{"formula": "PdTeSe", "sg": "P3m1", "case": "(11-20) surface, 5.9 Å film", "xc": "r2SCAN meta-GGA", "surface energy per unit area [J/m^2]": 0.64}
{"formula": "L10 CoPt(110)", "sg": "P4/mmm", "case": "7.6 Å film", "xc": "rVV10", "remark": "doubtful: it includes the strain energy of another functional's geometry", "surface energy per unit area [J/m^2]": 2.34}
{"formula": "monoclinic ScVAs₂Br₂", "sg": "Pm", "xc": "PBE+D3(BJ)", "remark": "doubtful", "hole conductivity effective mass (directional harmonic mean) [m0]": 2.088}
{"formula": "trigonal InAlP₂(112̄0)", "sg": "P3m1", "case": "6.0 Å film", "xc": "DFT (PBEsol)", "E_vac − E_CBM [eV]": 4.51}
{"formula": "rhombohedral BaSrF₂I₂", "sg": "R3̄m", "case": "cesium dopant on a barium site (CsBa), 1 in 4", "xc": "DFT (PBEsol)", "a [Å]": 4.198, "unit cell dimension c [Å]": 37.11, "doped-site bond distance d_avg, averaged over the 6 nearest neighbours [Å]": 3.507, "relative change in mean atomic volume [%]": -0.366}
{"formula": "orthorhombic MgNi₂P", "sg": "Pnma", "xc": "DFT (PBE)", "near-Fermi-level density of states (DOS, window half-width ≈ 0.4 eV) [states/eV per atom]": 0.384}
{"formula": "rhombohedral InGaS₂", "sg": "R3m", "xc": "DFT-LDA", "single-crystal elastic constant C13 [GPa]": 15.31, "single-crystal elastic constant C33 [GPa]": 39.77, "single-crystal elastic constant C44 [GPa]": 11.75, "Voigt-Reuss-Hill Poisson ratio ν_VRH": 0.259}
{"formula": "rhombohedral MoCoAl₁₀", "sg": "R3̄", "case": "zinc dopant on an aluminum site (ZnAl) (next to 9 Al and 3 Co), 10% Zn", "xc": "DFT (PBEsol)", "near-Fermi-level density of states (DOS, window half-width ≈ 0.4 eV) [states/eV per atom]": 0.358}